Computed values

When Cr on Hf's site in HfZrO4 [Pc] (polar orthorhombic phase, Hf and Zr in alternate (001) planes, charge 0, spin 1, about C1 symmetry, nucleus: O with 1 Cr at 1.96 Å, 1 Hf at 2.03 Å and 1 Zr at 2.15 Å, 1.96 Å from the atom with the most spin) is calculated with r²SCAN on HSE06 geometries (remark: in a test radical the isotropic part was over 25% off the all-electron value), the Fermi contact hyperfine coupling a$_{iso}$ of ¹⁷O is -0.52 MHz and the axial component of the ¹⁷O hyperfine tensor, (A∥ − A$_{iso}$)/2 is 1.85 MHz. We ran LAK on r²SCAN geometries on an In atom (neighbours O at 2.03, 2.15, 2.16, 2.18, 2.32 and 2.34 Å; nearest metal Ga at 2.97 Å; 2.87 Å from the defect) at interstitial H (charge +1; as a hydroxyl; nearest metals Ga at 2.2 Å, Zn at 2.4 Å, Ga at 2.7 Å, In at 2.8 Å and In at 2.9 Å) in amorphous In-Ga-Zn oxide (In:Ga:Zn = 1:4:1) (remark: such values missed their lab check, which had only other elements; a learned potential made the glass) and found that its nuclear quadrupole interaction constant C_Q(¹¹⁵In) is -223 MHz and its asymmetry parameter η of the electric field gradient tensor is 0.29.